Computed values

Compound & Space group & Case & Method & Remark & Result \\
\hline
diamond cubic elemental silicon & No. 227 & nearest-neighbor Au_Si–Ge_Si pair, net spin 2 μB at charge +1 and 3 μB at charge 0 & DFT (r2SCAN) & the spin is unsure; from an extrapolated curve; such barriers missed their lab check, and real ones can be far lower & classical electron capture barrier at charge +1 from the configuration coordinate diagram 1.25 eV; classical hole capture barrier at charge 0 from the configuration coordinate diagram 0.10 eV \\
amorphous indium gallium zinc oxide with an atomic ratio of In:Ga:Zn = 1:4:1 & - & O atom (neighbours Ga at 1.97 Å (which has 6 O), In at 2.12 Å (6 O), Ga at 2.16 Å (5 O), In at 2.16 Å (6 O)), defect-free, quenched sample 3, 1 eV broadening, energy scale calibrated to ZnO's measured peak & r2SCAN with a full core hole & such values missed their lab check; a learned potential made the glass & O K-edge absorption onset at a cross section of 0.25 Mb 532.13 eV; O K-edge XAS centroid (528–548 eV) 538.62 eV; photon energy of the 1st of 2 absorption maxima at the oxygen K edge 534.7 eV; hν at the 2nd of 2 O K-edge absorption maxima 539.8 eV \\
an O vacancy in amorphous In-Zn oxide (In:Zn = 2:1) & - & 23 sampled sites that can trap electrons, Fermi level at the conduction band minimum & HISS & a learned potential made the glass; not checked against measurements & fraction of sites with stable charge state +2 65 %; fraction of sites with stable charge state 0 35 % \\
HfF4(100) facet & - & ligand transfer F* + AlCl(CH3)2 → CH3* + AlFCl(CH3), which hands CH3 to a top Hf atom (originally bonded to 6 F; already with 2 CH3 in place of as many F), 1.52 nm² cell & ωB97M-V//r2SCAN+rVV10 & not checked against measurements; other bonds change too; the product has a lower form & net reaction energy including product desorption, relative to the separated reactants 1.67 eV; energy to desorb the gaseous product 2.37 eV \\
amorphous indium gallium zinc oxide with an atomic ratio of In:Ga:Zn = 1:2:1 & - & Ga atom (bonded to 4 O; 3.90 Å from the defect) at an O vacancy holding one H (charge +1; as H on metal; the missing O was bonded to 1 In and 2 Ga; nearest metals Ga at 1.8 Å, Ga at 2.2 Å, In at 3.3 Å, In at 3.4 Å and Ga at 3.5 Å) & DFT (r2SCAN) & not checked against measurements; a learned potential made the glass; without the cell's charged background, about 0.2 eV higher per unit of positive charge; with the core hole its sign may differ & initial-state Ga 1s core-level shift (CLS) from the mean Ga binding energy in the defect-free film -0.12 eV; defect-induced initial-state shift in the Ga 1s binding energy of the same atom -0.28 eV \\
Co diffusion along the Σ13 (431)[-111] symmetric tilt grain boundary in fcc Cu & - & - & DFT (r2SCAN) & this method missed its lab check & segregation energy from the Cu lattice interior, most stable bulk site as reference (negative = stable segregation) 0.00 eV \\
(010)-oriented α-phase MoO3 (initially adsorbate-free) with 2 Cl substituted per O removed, at 0.8 O removed per nm² & - & 1.29 nm² cell & r2SCAN+rVV10 & a rebuilt layer, which a real surface needn't reach; the slab may be too thin & number of broken back bonds per cell 1 \\
extra gallium atom in amorphous SiOₓ where x = 1.75 & - & mean over cells' lowest sites & r2SCAN+rVV10 on r2SCAN geometries & not checked against measurements; the glass is a bond-switching model & (+/0) donor level above the valence band 2.89 eV \\
bilayer of GaSe-type GaInS2 (S-In-Ga-S from the bottom) on SnSe2 sliding from AbC AbbA to AbC BccB stacking & - & sites lettered from the bottom, anions in capitals, strained to a common lattice & rev-vdW-DF2 & not checked against measurements; sensitive to the choice of valence shells & interlayer binding energy (in AbC AbbA stacking) 16.85 meV/Å²; sliding barrier out of AbC AbbA stacking 19.31 meV per unit cell; sliding barrier per area out of AbC AbbA stacking 1.558 meV Å⁻²; sliding barrier height leaving AbC BccB stacking 13.21 meV per unit cell; peak interlayer shear stress (out of AbC AbbA stacking) 339 MPa \\
hexagonal La2O3 & P-3m1 & interstitial S, in the lowest form on its migration path & hybrid DFT (HSE06) & a rival form or path lies close; not checked against measurements & relaxation volume in charge state +2 with the Fermi level at the valence band maximum 20.4 Å³; charge-state +2 relaxation volume, Fermi level pinned to the conduction band edge 22.1 Å³ \\
alpha-quartz SiO2 & P3221 & As on Si's site next to Ga on Si's site, charge +1, spin 1/2, about C1 symmetry, nucleus: O with 2 Si at 1.59 to 1.63 Å, 2.55 Å from the atom with the most spin & r2SCAN on HSE06 geometries & HSE06, which gave the structure, may spread the hole too far; in a test radical the isotropic part was over 25% off the all-electron value & isotropic part of the ¹⁷O hyperfine tensor -12.6 MHz; axial component of the ¹⁷O hyperfine tensor, (A∥ − A_iso)/2 -13.6 MHz \\
the gas-phase abstraction Co(EtCp)2 + OH → Co(cyclo[C(CH2CH2)CHCHCHCH])(EtCp) + H2O & - & - & r2SCAN-D4//ωB97X-D3(BJ) & the same calculation in ωB97M-V missed its lab check on transition metals' reaction enthalpies; a species has a lower, rearranged form & ΔH_rxn at 298 K -77.8 kJ mol⁻¹ \\